Simulation summary

[transition-state theory on r2SCAN+rVV10] methyl-terminated amorphous SiO2 with residual OH (2.8 Si-CH3 and 1.4 OH per nm²), a model of SiOCH, reaction CH3O3S* + H2 → MeSO3H + H* at a full inhibitor layer of methanesulfonic acid (bound by MeSO3H + OH* → CH3SO3* + H2O; 0.7 per nm²), 10 Pa gas pressure, 1.45 nm² cell (remark: this method missed its lab check on layers' densities and losses; one patch of a glass that a learned potential made; the slab may have a lower form): log10[k_des(product) (s⁻¹)] at 250 °C = 12.2, log10 γ (γ = reaction probability per collision) at 250 °C = -20.8